DFT results

HgAg2SiS4 (space group Pmn21, orthorhombic) by HSE06 hybrid DFT -> onset of strong absorption (10 per μm) 3.236 eV, reflectance at 589 nm 19.51 %, refractive index at 589 nm 2.580, extinction coefficient at 589 nm 0.057, refractive index at 193 nm 2.421, extinction coefficient at 193 nm 1.199
metallic rhodium (Rh) (space group Fm-3m, cubic), substitutional zinc dopant (Zn_Rh), 1 in 27 by PET-MAD-S 1.6 (machine-learned potential) -> substitution energy -0.59 eV
AgBaSi (11-20) surface (space group P63/mmc, hexagonal), 8.7 Å film by HISS (remark: doubtful: it includes the strain energy of another functional's geometry) -> surface energy 0.78 J/m2
K3WS4 (space group I-43m) by HSE06 hybrid DFT (remark: doubtful: it includes the strain energy of another functional's geometry) -> formation energy -0.98 eV/atom
InCu2Pd (space group P4/mmm, tetragonal) by TM -> density of states within about 0.4 eV of the Fermi level 0.369 states/eV per atom
NiMn5Pd2Pt4Fe4 (space group P2/m, monoclinic) by HSE06 hybrid DFT (remark: not the ground state) -> magnetic moment 2.28 μB/atom
ZnPt7Ca2P3 (space group I-4m2, tetragonal), neutral platinum vacancy (V_Pt) (site 1 of 4), 26-atom cell by r2SCAN+SOC -> density of states within about 0.4 eV of the Fermi level 0.339 states/eV per atom
Hf2NiAg3 (space group P4mm), (110) surface, 7.2 Å film by DFT (PBEsol) -> mean distance to the nearest neighbour 2.701 Å, distance between the film's outermost nuclei 4.949 Å, shortest distance between two atoms 2.525 Å
Ga3PdPt4Sr2 (space group P-4m2, tetragonal) by r2SCAN-L -> density of states within about 0.4 eV of the Fermi level 0.436 states/eV per atom
Zn2BaSi2O7 (space group Cmcm, orthorhombic), germanium replacing silicon (Ge_Si), 1 in 4 by DFT (PBEsol) -> theoretical widest gap near the Fermi level 3.201 eV, theoretical gap between filled and empty levels 3.201 eV
nickel monoboride (NiB) (space group I41/amd, tetragonal), (110)-oriented surface, 5.2 Å film by DFT-LDA (remark: doubtful: it includes the strain energy of another functional's geometry) -> surface energy 2.21 J/m2
V5P3 (space group P63/mcm, hexagonal), carbon replacing phosphorus (C_P), 1 in 12 by r2SCAN+D3(BJ)-ATM+SOC -> density of states within about 0.4 eV of the Fermi level 0.794 states/eV per atom